Simulation summary

Calculations on a C atom (bonded to 3 H and Al, and to Ru of the surface) of intact adsorbed AlMe3 on Ru(0001) with one hcp-bound O atom per four top-layer Ru atoms (2×2 periodicity) (coverage 0.99 × 10¹⁴ cm⁻²) with r²SCAN ΔSCF on r²SCAN+rVV10 geometries (remark: its lab check passed, but had no case like this; partly dissociated, with a bond stretched by over 18%; at best metastable, as a reacted form is lower) yield a C 1s binding energy (referenced to the Fermi level, calibrated to one measured line) of 283.49 eV.
Calculations on the aqueous cleavage of the Si-Ge bond of SiH2(OH)-Ge(SiH3)3 (a cluster model of SiGe) by HF2⁻ (3 further explicit waters, etchant at 1 mol/L, associative path) with LC-ωPBE-D3(BJ)/SMD//B3LYP-D4 (remark: this method missed its lab check; in ωB97M-V/SMD it lies below a neighboring minimum, so is no barrier from that side; the vibrations don't confirm a saddle) yield a ΔG of TS2 vs. separated reactants (Si–Ge cleavage, 25 °C) of 52.9 kJ/mol.